Calculated properties

At the r2SCAN level, the (311) surface of purple gold (AuAl2) (9.1 Å thick layer) shows a work function of 4.7 eV.
At the PBEsol level, the (100) surface of InGa3 (I4/mmm) (6.1 Å film) shows a work function of 4.3 eV.